compound	symmetry	theory	remark	alloy formation enthalpy from the Pbcn parent compounds WO₂ and TiO₂ [meV/atom]
TiWO4	Pnc2	vdW-DF-cx	doubtful: it includes the strain energy of another functional's geometry	98.52